1. Hf$_{18.2}$Al$_{10.3}$La$_{5.9}$Zr$_{5.1}$O$_{40}$N$_{20.6}$ glass: r2SCAN with HSE06's shift (remark: a learned potential made the glass) calculated Tauc gap 3.75 eV, refractive index at 633 nm 2.235
2. S-Se-Sb glass (11 at.% Se and 5 at.% Sb, balance S): r2SCAN with HSE06's shift (remark: a learned potential made the glass; this method failed a lab check: Tauc gap, between like materials) calculated Tauc gap 2.05 eV
3. B-Ge-Si-O glass (cation ratio B:Ge:Si = 44:36:20): r2SCAN with HSE06's shift (remark: a learned potential made the glass) calculated Tauc gap 6.11 eV, refractive index at 633 nm 1.527
4. As-Se-In-Ge glass (32 at.% Se, 10 at.% In and 8 at.% Ge, balance As): r2SCAN with HSE06's shift (remark: a learned potential made the glass; this method failed a lab check: Tauc gap, between like materials) calculated Tauc gap 0.985 eV
5. amorphous Si57B30Ca13 oxynitride with 54% N: r2SCAN with HSE06's shift (remark: a learned potential made the glass) calculated Tauc gap 4.79 eV, refractive index at 633 nm 1.778
6. amorphous Si6As5Se79Te10: r2SCAN with HSE06's shift (remark: a learned potential made the glass; this method failed a lab check: Tauc gap, between like materials) calculated Tauc gap 1.28 eV
7. Te-As-S-Ge glass (30 at.% As, 16 at.% S and 11 at.% Ge, balance Te): r2SCAN with HSE06's shift (remark: a learned potential made the glass; this method failed a lab check: Tauc gap, between like materials) calculated Tauc gap 0.876 eV
8. Al$_{15.3}$Hf$_{13.3}$Si$_{11.7}$O$_{32.8}$N$_{26.8}$ glass: r2SCAN with HSE06's shift (remark: a learned potential made the glass) calculated Tauc gap 4.08 eV, refractive index at 633 nm 2.034
9. Hf-Y-Al-O glass (cation ratio Hf:Y:Al = 58:36:6): r2SCAN with HSE06's shift (remark: a learned potential made the glass) calculated Tauc gap 5.58 eV, refractive index at 633 nm 2.033
10. Ta-Hf-Si-Zr-O glass (cation ratio Ta:Hf:Si:Zr = 62:19:12:7): r2SCAN with HSE06's shift (remark: a learned potential made the glass) calculated Tauc gap 4.77 eV, refractive index at 633 nm 2.006
11. Al-Hf-O glass (cation ratio Al:Hf = 86:14): r2SCAN with HSE06's shift (remark: a learned potential made the glass) calculated Tauc gap 5.93 eV, refractive index at 633 nm 1.751
12. Al$_{20.4}$Hf$_{13}$Zr$_{5.9}$O$_{45.5}$N$_{15.2}$ glass: r2SCAN with HSE06's shift (remark: a learned potential made the glass) calculated Tauc gap 4.19 eV, refractive index at 633 nm 2.068